{"formula": "FeScGeSe5", "sg": "P-1", "xc": "r2SCAN+rVV10", "density [g/cm³]": 4.78, "formation energy with respect to competing phases [meV/atom]": 100, "cohesive energy per atom [eV/atom]": 4.09}
{"formula": "VSn4", "sg": "Cmmm", "xc": "r²SCAN", "max. atomic moment [μB]": 2.17, "volume magnetization μ0M [T]": 0.00, "magnitude of the spin polarization at the Fermi level [%]": 0.00, "energy advantage of parallel spin alignment over the best alternative arrangement [meV per magnetic atom]": -170.2}
{"formula": "MnGeSiO6", "sg": "Pmn21", "xc": "r2SCAN+U", "V/N [Å³/atom]": 8.8}
{"formula": "LiYVO4", "sg": "P-42_1m", "case": "double counting: following, kelvin: 600", "xc": "r2SCAN+DMFT at 600 K, paramagnetic", "largest screened local moment along one axis from paramagnetic DMFT [μB]": 0.97, "maximum DMFT instantaneous local moment √⟨m_z²⟩ [μB]": 1.53}